When Na₅Sn₂ [R-3m, rhombohedral] is calculated with r2SCAN, the average QTAIM charge of Na is 0.75 e and the average QTAIM charge of Sn is -1.88 e.

When RbFeNbTe₃ [P2₁/m, monoclinic] is calculated with r2SCAN+rVV10, the formation energy is -0.62 eV atom⁻¹.

We ran r2SCAN on Prussian blue analogue CsMnCr(CN)₆ and found that its electron density-of-states effective mass is 11 m0, its effective conduction band density of states (300 K) is 8.6e+20 cm⁻³, its energy offset of the next same-spin conduction band is 0.00 eV, its energy of the opposite-spin conduction band minimum above the CBM is 1.71 eV, its hole mass is 11 m0 and its DOS effective mass m*_DOS (holes) is 17 m0.

We ran r2SCAN on Sr₂LaTa₃O₁₁ [Immm, orthorhombic] and found that its bulk modulus is 134 GPa.

When NiV(PO₄)₂ [P2₁/m, monoclinic] is calculated with r2SCAN+U, the stiffness matrix element C11 is 161 GPa, the stiffness matrix element C12 is 14.3 GPa, the stiffness matrix element C13 is 68.3 GPa, the stiffness matrix element C22 is 135 GPa, the stiffness matrix element C23 is 12.9 GPa and the stiffness matrix element C33 is 189 GPa.

We ran HSE06 on SnGe₂Te₄ [C2/m, monoclinic] and found that its computed band gap including spin-orbit coupling is 0.00 eV.

We ran r2SCAN+U on LiW₆CCl₁₈ [P1, triclinic] and found that its average QTAIM charge of Li is 0.93 e, its average QTAIM charge of W is 1.81 e, its average QTAIM charge of C is -1.60 e and its average QTAIM charge of Cl is -0.57 e.

We ran r2SCAN+rVV10 on CuMnTe₄ [P2₁/c, monoclinic] and found that its Mn-site μ_spin magnitude (incl. SOC) is 4.20 μB and its total spin moment (SOC included) is 4.12 μB per formula unit.